{"compound": "As2BrIZn4", "space_group": "I-4", "system": "+0.8% isotropic strain within the (100) plane", "method": "MACE-MPA-0 (machine-learned potential)", "energy relative to the unstrained cell [meV/atom]": 0.379, "mean in-plane stress, positive in tension [GPa]": 0.275}
{"compound": "Ta5Nb3Pt4", "space_group": "I4mm", "method": "RPA@r²SCAN", "formation energy [eV/atom]": -0.44}
{"compound": "W3MoS3Se5", "space_group": "P3m1", "system": "+2% biaxial strain in the (0001) plane", "method": "rVV10", "energy relative to the unstrained cell [meV/atom]": 11.02, "mean in-plane stress, positive in tension [GPa]": 4.219}
{"compound": "In4KPb2Rb3Sn2", "space_group": "I4mm", "method": "r2SCAN", "formation energy [eV/atom]": -0.31}